1. gallium vacancy near the interface of HfO$_2$ with the (110) surface of GaAs, 7.1 Å into GaAs from interface 2, lower (110) face of GaAs against HfO$_2$, site bonded to 4 As: HSE06 hybrid DFT (remark: one site in one model; one charge is only metastable; the defect moves or rebonds away from this site; this method missed its lab check) ε(+2/+1) − E$_{VBM}$, GaAs -0.26 eV, CTL (+2/+1) depth below the GaAs CBM 1.50 eV, +2/+1 trap level above the valence band edge of amorphous HfO$_2$ 2.94 eV, E$_c$ − E(+2/+1), amorphous HfO$_2$ 2.62 eV
2. P vacancy near the pseudomorphic In$_{0.5}$Ga$_{0.5}$P/GaAs(001) interface, 0.7 angstroms inside the In$_{0.5}$Ga$_{0.5}$P from interface 1, at a site with 3 Ga and 1 In bonds: TASK (remark: one site in one model; one charge is only metastable; the same calculation in HSE06 missed its lab check) ε(+3/+2) − E$_{VBM}$, GaAs -0.34 eV, ε(+3/+1) − E$_{VBM}$, GaAs -0.50 eV, ε(+2/+1) − E$_{VBM}$, GaAs -0.67 eV
3. a regular As-As bond with added O near the interface of Al2O3 on As-terminated GaAs(001), 1.0 Å into the GaAs from interface 1, the upper As-terminated (001) face of GaAs against Al2O3: TASK (remark: one site in one model; one charge is only metastable; the passivant doesn't stay bonded at the defect; the defect moves or rebonds away from this site; includes a wider rearrangement of the stack; the same calculation in HSE06 missed its lab check) ε(+2/0) − E$_{VBM}$, GaAs -0.32 eV, ε(+1/0) − E$_{VBM}$, GaAs -1.22 eV